At the TASK level, an As vacancy near the interface of pseudomorphic Al0.25Ga0.75As on GaAs(001) (2.1 Å into the Al0.25Ga0.75As from interface 1, at a site bonded to 1 Al + 3 Ga) (remark: one site in one model; a metastable level in HSE06; the same calculation in HSE06 missed its lab check) shows a (+1/0) charge transition level above the VBM of GaAs of 0.60 eV. At the DFT-HSE06 level, the arsenic vacancy near the interface between Al2O3 and Ga-terminated GaAs(001) (7.6 Å into the GaAs from interface 1, the upper cation-terminated (001) face of GaAs against Al2O3, at a site bonded to 4 Ga) (remark: one site in one model; a metastable level; this method missed its lab check) shows a (+3/+2) charge transition level above the VBM of GaAs of 0.03 eV, a (+3/+2) charge transition level below the CBM of GaAs of 1.22 eV, an E(+3/+2) − E_V, with E_V of amorphous Al2O3 of 2.76 eV, an E_c − E(+3/+2), amorphous Al2O3 of 2.68 eV, a (+1/0) charge transition level above the VBM of GaAs of 0.74 eV and a (+1/0) charge transition level below the CBM of GaAs of 0.51 eV. According to HISS, As substituting for Ga near the interface of HfO2 on GaAs(110) (7.1 Å into the GaAs from interface 2, the lower (110) face of GaAs against HfO2, at a site bonded to 4 As) (remark: one site in one model; one charge is only metastable; the same calculation in HSE06 missed its lab check) has a (0/-1) charge transition level above the VBM of GaAs of 1.79 eV and a (0/-2) charge transition level above the VBM of GaAs of 1.69 eV.